Formula, Space group, Case, Functional, Remark, Heat of formation [eV atom⁻¹]
Hf2ZrNbO8, C222, -, GGA-PBE, -, -3.24
Sr3Hf3In2C2, P-4m2, -, r²SCAN, -, -0.10
SnGe, P-3m1, -, LDA, doubtful: it includes the strain energy of another functional's geometry, 0.04
TiNbC2, P4/mmm, -, PET-OMAD-S (machine-learned potential), -, -0.82
AlScO3, Pm-3m, -, r2SCAN+rVV10, -, -3.28
Ti2ZrMoS8, C2/m, -, GGA-PBE, doubtful: it includes the strain energy of another functional's geometry, -1.13
ZrSiC2, P3m1, P3m1 order with 12% unlike pairs, GGA-PBE, -, -0.10
La3Pt3As4, I-43d, -, PBEsol+SOC, doubtful: it includes the strain energy of another functional's geometry, -1.01